Computed values

Calculations on Rh3Ti2Y (space group P4/mmm, no. 123) with PET-OMAD-S (machine-learned potential) yield a formation energy of -0.78 eV atom⁻¹. With HSE06, we obtain for CdHgZn2Se4 (space group I-4) a formation energy of -0.70 eV atom⁻¹. With OFR2, we obtain for Ti4SnN2O (space group P-6m2) a formation energy of -1.73 eV atom⁻¹. Calculations on Ti4RuAlN2 (space group P-6m2) with LDA (remark: doubtful: it includes the strain energy of another functional's geometry) yield a formation energy of -1.35 eV atom⁻¹. With r2SCAN+SOC, we obtain for SrAgLiSi2 (space group I-4m2) a formation energy of -0.37 eV atom⁻¹. With PBEsol, we obtain for Au2BaAs2 (space group P21/m, no. 11) a formation energy of -0.59 eV atom⁻¹. Calculations on Zr3CN2 (space group Immm, no. 71) with SCAN (remark: doubtful: it includes the strain energy of another functional's geometry) yield a formation energy of -1.73 eV atom⁻¹. Calculations on NbK2O3F (space group I4mm, no. 107) with SevenNet-0 (machine-learned potential) yield a formation energy of -2.55 eV atom⁻¹. With PBEsol, we obtain for Li2MgCdAs2 (space group P-4m2) a formation energy of -0.60 eV atom⁻¹. Calculations on NaRhTe2 (space group R3m) with revTPSS yield a formation energy of -0.56 eV atom⁻¹. Calculations on GeSn2S3Se3 (space group R3, no. 146) with r2SCAN+D3(BJ) yield a formation energy of -0.41 eV atom⁻¹. Calculations on Pt2AuCu (space group P4/mmm) with HSE06 yield a formation energy of -0.06 eV atom⁻¹. Calculations on K3Cu3As2 (space group R-3m) with LDA yield a formation energy of -0.30 eV atom⁻¹. Calculations on Ga4Pt3Sr (space group P4/mmm, no. 123) with N12 yield a formation energy of -0.67 eV atom⁻¹. Calculations on Ba2Ru4Ge2AsP (space group Amm2) with PET-OMAD-S (machine-learned potential) yield a formation energy of -0.63 eV atom⁻¹. Calculations on Mo2Nb3TaC3 (space group P3m1, no. 156) with r2SCAN+rVV10+SOC yield a formation energy of -0.49 eV atom⁻¹. Calculations on Ta2WVC4 (space group Cmmm) with r2SCAN yield a formation energy of -0.45 eV atom⁻¹. With r2SCAN, we obtain for PdPtTe10 (space group P-1) a formation energy of -0.13 eV atom⁻¹. Calculations on ordered In0.75Ga0.25Sb0.25As0.75 (space group Amm2, no. 38) with r2SCAN+D4 (remark: doubtful: it includes the strain energy of another functional's geometry) yield a formation energy of -0.33 eV atom⁻¹. Calculations on CaLi2In (space group Fm-3m) with r2SCAN-L yield a formation energy of -0.31 eV atom⁻¹. With r2SCAN, we obtain for FeRbF6 (space group R-3m, no. 166) a formation energy of -2.39 eV atom⁻¹. With PBEsol, we obtain for Ru3Ir (space group Pmmm, no. 47) a formation energy of 0.03 eV atom⁻¹. Calculations on La3KCs2Te6 (space group C2/m, no. 12) with PET-MAD-S 1.6 (machine-learned potential) yield a formation energy of -1.80 eV atom⁻¹. Calculations on SnPd2Cu (space group Fm-3m, no. 225) with PBEsol yield a formation energy of -0.42 eV atom⁻¹. Calculations on NbV3O10 (space group Pm) with HSE06+D3(BJ) yield a formation energy of -2.34 eV atom⁻¹. With SCAN+rVV10, we obtain for RuZrLiP (space group F-43m, no. 216) a formation energy of -0.75 eV atom⁻¹. Calculations on TiTaSi (space group P-62m, no. 189) with HSE06 yield a formation energy of -0.72 eV atom⁻¹. With AM05, we obtain for Ag3AuHf2 (space group P4mm, no. 99) (remark: doubtful: it includes the strain energy of another functional's geometry) a formation energy of -0.19 eV atom⁻¹. With PBEsol+D3(BJ), we obtain for SnCu2Au2Sb (space group I4mm, no. 107) (remark: doubtful: it includes the strain energy of another functional's geometry) a formation energy of -0.07 eV atom⁻¹. With PBEsol, we obtain for CoLaC2 (space group Amm2, no. 38) a formation energy of -0.32 eV atom⁻¹. Calculations on AgMgY4 (space group P4/mmm, no. 123) with HSE06 (remark: doubtful: it includes the strain energy of another functional's geometry) yield a formation energy of -0.12 eV atom⁻¹. With r2SCAN-L, we obtain for MgSrO2 (space group P4/nmm, no. 129) a formation energy of -2.81 eV atom⁻¹.